| compound | symmetry | system | functional | result |
|---|---|---|---|---|
| Ga4PAsSb2 | I-42m | - | PET-OMat-S (machine-learned potential) | shear modulus (Hill average) 33.59 GPa; Young's modulus (Hill average) 83.31 GPa; elastic constant C11 85.88 GPa; elastic constant C12 37.82 GPa; elastic constant C13 37.70 GPa; elastic constant C33 82.59 GPa |
| RhNiCu3Al5 intermetallic | P4mm, No. 99 | biaxially strained by +2% in the (100) plane | HSEsol | volume 12.8 Å³/atom |